First-principles data

According to r²SCAN, RuIrF6 (R-3) has a computed least direct gap of 0.78 eV.
According to r2SCAN+rVV10, rocksalt europium(II) telluride (Fm$\bar{3}$m, No. 225) has a density of 6.74 g/cm³, a cohesive energy of 4.42 eV/atom and a states at Fermi level of 0.20 per eV per atom. In the lab, EuTe (Fm-3m) shows a density of 6.461 g/cm³.
According to PET-OMAD, V2Be3Si (Cmcm) has a rise of pressure for each kelvin at fixed volume and 300 K by a learned potential of 4.44 MPa/K.
At the PBE level, IrW$_4$TaB$_2$ (I4/mcm, No. 140) shows a formation energy of -0.2 eV/atom.
According to PBE, Pb$_2$CsBr$_2$Cl$_3$ (C2/c, No. 15) has a volume of 34 Å³/atom.
According to PBE, half-Heusler NiTiSi has a formation energy of -0.8 eV/atom.
According to r²SCAN, Mo$_2$CoN$_3$ (P$\bar{3}$1m, No. 162) has a magnetic moment of 0.0 μB/atom.
At the r2SCAN+U level, FrCo2F7 (P4/mmm) shows a formation energy of -2.3 eV/atom.